Calculated properties

The reaction O-H* + GaMe3 → O-GaMe2* + CH4 (GaMe3 = trimethylgallium) on amorphous SiO2 with 4.1 OH/nm² (in-plane cell area 1.45 nm², pressure of the gas 10 Pa) was studied in transition-state theory on rev-vdW-DF2//r2SCAN+rVV10 (remark: this method missed its lab check on sticking probabilities; one patch of a glass that a learned potential made; the slab has a lower form), where its log10 of the net rate per site in s⁻¹, ignoring competing reactions (150 °C) equals 3.0, its log10 of the net rate per site in s⁻¹, ignoring competing reactions (250 °C) equals 2.2, its log10 of the net rate per site in s⁻¹, ignoring competing reactions (350 °C) equals 1.7 and its log10 of the net rate per site in s⁻¹, ignoring competing reactions (450 °C) equals 1.4. The reaction HfCp2Me2 → Hf(C5H5)2Me* + Me* (HfCp2Me2 = bis(cyclopentadienyl)dimethylhafnium) at a full inhibitor layer of 3-hexyne (bound by hexyne → C6H9* + ½ H2; 3.4 per nm²) on bare W(110) slab (in-plane cell area 1.48 nm², pressure of the gas 10 Pa) was studied in transition-state theory on rev-vdW-DF2//r2SCAN+rVV10 (remark: not checked against measurements; a product has no bond to the surface, and might desorb; with estimated vibrations), where its log10 of the net rate per site in s⁻¹, ignoring competing reactions (150 °C) equals -32.6, its log10 of the net rate per site in s⁻¹, ignoring competing reactions (250 °C) equals -27.2 and its log10 of the net rate per site in s⁻¹, ignoring competing reactions (350 °C) equals -24.3. The reaction HfCp(NMe2)3 → C11H22HfN3* + H* (by C-H scission; HfCp(NMe2)3 = (cyclopentadienyl)tris(dimethylamido)hafnium) at a full inhibitor layer of isopropanol (bound by iPrOH → C3H7O* + ½ H2; 3.8 per nm²) on bare Ru(0001) slab (in-plane cell area 1.57 nm², pressure of the gas 10 Pa) was studied in transition-state theory on rev-vdW-DF2//r2SCAN+rVV10 (remark: not checked against measurements; assumes that the H is carried off; the inhibitors move aside, over an unknown barrier; with estimated vibrations), where its log10 of the net rate per site in s⁻¹, ignoring competing reactions (150 °C) equals -15.2, its log10 of the net rate per site in s⁻¹, ignoring competing reactions (250 °C) equals -13.6 and its log10 of the net rate per site in s⁻¹, ignoring competing reactions (350 °C) equals -12.5. Within transition-state theory on ωB97M-V//r2SCAN+rVV10, the reaction APTES → Si(OEt)2(C3H8N)* + OEt* (with further changes of bonds; APTES = (3-aminopropyl)triethoxysilane) on amorphous HfO2 with 6.7 OH per nm² (1.19 nm² cell, gas at 10 Pa) (remark: r2SCAN+rVV10 missed its lab check on sticking probabilities; a lower path may exist; one patch of a glass that a learned potential made; other bonds change too; the product can fall back, so it assumes a further step that takes 1 s) is found to have a log10 of the net rate per site in s⁻¹, ignoring competing reactions (150 °C) of 1.1, a log10 of the net rate per site in s⁻¹, ignoring competing reactions (250 °C) of 2.9, a log10 of the net rate per site in s⁻¹, ignoring competing reactions (350 °C) of 2.9 and a log10 of the net rate per site in s⁻¹, ignoring competing reactions (450 °C) of 0.4.